Calculated properties

Within DD-PBE0 on HSE06 geometries, the point defect Cr_Ti in rutile TiO2 (P42/mnm) (charge -1, spin 3/2, about D2h symmetry, nucleus: Ti with 6 O at 1.89 to 2.00 Å, 2.91 Å from the atom with the most spin, mean of 2 alike) (remark: hardly checked against measurements for such a metal) is found to have a ⁴⁷Ti isotropic hyperfine coupling constant of -1.18 MHz and an axial component of the ⁴⁷Ti hyperfine tensor, (A∥ − a_iso)/2 of -0.12 MHz.

Within r2SCAN on HSE06 geometries, Na_Sr–Sc_Ti in tetragonal SrTiO3 (charge -1, spin 1/2, about C1 symmetry, nucleus: Ti with 6 O at 1.86 to 2.07 Å, 2.05 Å from the atom with the most spin) (remark: this charge is never the stable one; some of the distortion may be the host's own; in a test radical the isotropic part was over 25% off the all-electron value) is found to have a ⁴⁷Ti isotropic hyperfine coupling constant of 4.67 MHz and an axial component of the ⁴⁷Ti hyperfine tensor, (A∥ − a_iso)/2 of -0.18 MHz.

F_O–Ti_Hf in HfO2 (Pca21) (charge 0, spin 1/2, on the O site with 3 Hf at a mean 2.10 Å, about C1 symmetry, nucleus: Ti with 6 O at 2.04 to 2.39 Å and 1 F at 2.15 Å, part of the defect and with the most spin) was studied in PBEsol on HSE06 geometries (remark: transition-metal guests' couplings missed their lab check; much of the isotropic part may be the PAW potential's error; the electron may be partly the host's own; the orbital term is left out, and may be large), where its ⁴⁷Ti isotropic hyperfine coupling constant equals 36.5 MHz.

N_O–Ti_In in bixbyite In2O3 (charge +3, spin 1/2, on the In site with 6 O at a mean 2.19 Å, about C1 symmetry, nucleus: Ti with 5 O at 1.94 to 2.00 Å and 1 N at 1.97 Å, part of the defect, 1.97 Å from the atom with the most spin) was studied in r2SCAN on HSE06 geometries (remark: transition-metal guests' couplings missed their lab check; in a test radical the isotropic part was over 25% off the all-electron value), where its ⁴⁷Ti isotropic hyperfine coupling constant equals 5.42 MHz and its axial component of the ⁴⁷Ti hyperfine tensor, (A∥ − a_iso)/2 equals 0.33 MHz.